MgV2Te3 (space group Cmc21) | r2SCAN+rVV10 | magnetic moment per atom 0.00 Bohr magnetons per atom
Sc2Fe2SiP (space group Pmc21, no. 26) | DFT (r2SCAN) | maximum local moment m_max 2.59 Bohr magnetons | net magnetization 0.57 T | absolute value of the spin polarization at E_F 35 % | energy gain of the FM state over the most stable alternative spin configuration 6 meV per magnetic atom
Na2CdSnTe4 (space group I-4) | DFT (r2SCAN) | formation enthalpy -0.65 eV/atom
CsCrBr2Cl (space group C2221, no. 20) | r2SCAN+rVV10 | formation enthalpy -1.61 eV/atom
titanium difluoride (space group P42/mnm, no. 136) | r2SCAN+U (remark: the magnetic order is undecided) | magnetic moment per atom 0.67 Bohr magnetons per atom
GdPt3B (space group P4mm, no. 99) | DFT (r2SCAN) (remark: the magnetic order is undecided) | maximum local moment m_max 7.00 Bohr magnetons | net magnetization 0.00 T | absolute value of the spin polarization at E_F 0.0 % | energy gain of the FM state over the most stable alternative spin configuration -2 meV per magnetic atom
K3O(N3) (space group P4/mbm, no. 127), compare: mixture | LDA against the same mixture | energy above the competing phase assemblage in the local-density approximation 45 meV atom⁻¹
CsFeOS (space group Ima2) | DFT (r2SCAN) | maximum local moment m_max 3.29 Bohr magnetons | net magnetization 0.00 T | energy gain of the FM state over the most stable alternative spin configuration -540 meV per magnetic atom
ZnIn2Te4 (space group I-4) | DFT (r2SCAN) | volumetric mass density 5.56 g/cc | decomposition energy ΔE_d (compound minus competing phases) -22 meV atom⁻¹ [experiment: density = 5.83 g/cm³ (defect chalcopyrite)]
BaMgPH (space group P4/nmm, no. 129) | G0W0 with the Bethe-Salpeter equation (from r2SCAN) | calculated G0W0+BSE optical gap 2.51 eV | lowest direct excitonic transition energy from G₀W₀ and the Bethe–Salpeter equation 2.55 eV | calculated excitonic binding energy entering the optical bandgap 0.21 eV
Mo4Te5Se3 (space group P3m1, no. 156) | r2SCAN+rVV10 | formation enthalpy -0.45 eV/atom
K2CdSiTe4 (space group I-42m, no. 121) | hybrid DFT (HSE06) | calculated E_g (direct) 1.80 eV
Fe3TiO6 (space group R3, no. 146) | DFT (r2SCAN) | mean atomic volume 10.1 Å³/atom
PtSnTe (space group P213) | DFT (r2SCAN) | volumetric mass density 10.46 g/cc | decomposition energy ΔE_d (compound minus competing phases) 14 meV atom⁻¹ | cohesive energy per atom 4.29 eV/atom
Zr2NCl2 (space group P-3m1, no. 164) | r2SCAN+rVV10 | volumetric mass density 4.97 g/cc | cohesive energy per atom 5.91 eV/atom | electronic density of states at the Fermi level N(E_F) 0.21 per eV per atom
romanechite-type Na2Mn5O10 | r2SCAN+U | mean atomic volume 11.3 Å³/atom